DFT results

compound, space group, case, theory, density of states within about 0.2 eV of the Fermi level [states/eV per atom]
N4 Ta1 Zr4, I4/m, "(001) surface, 9.2 Å film", HISS, 0.215